First-principles data

TiNiSi-type CoMnSi, +3% isotropic strain within the (001) plane | MS1 | magnetic moment: 1.30 μB/atom
CaIn3 [Pm-3m] | DFT-PBEsol | lowest Γ-point phonon frequency excluding acoustic modes (imaginary reported as negative): 77.46 cm-1
fluorite-type AuIn2, +3% isotropic strain within the (110) plane | DFT-PBEsol | N(E) within ~0.2 eV of EF: 0.351 states/eV per atom | Fermi velocity averaged over the Fermi surface: 11.24 10⁵ m/s | elastic strain energy: 11.85 meV per atom | average in-plane stress (tensile positive): 2.585 GPa
Br6Ni2Zn [#162] | HLE16 | maximum spin magnetic moment on a single atom: 1.277 Bohr magnetons